{"formula": "InAu", "sg": "P6_3/mmc, #194", "case": "(10-10) facet, t_film = 14.9 Å", "xc": "optB86b-vdW", "theoretical band gap [eV]": 0.00, "measured": "bulk InAu (phase not stated): band gap = 0 eV (a metal, no gap)"}
{"formula": "Ca3SnSe4", "case": "(110) film, about 12 Å thick ({100} on the underlying cubic axes), with Zn for the outermost Ca", "xc": "HSE06", "remark": "doubtful: the k-points may have missed a band edge, or a crossing of bands", "theoretical band gap [eV]": 0.52}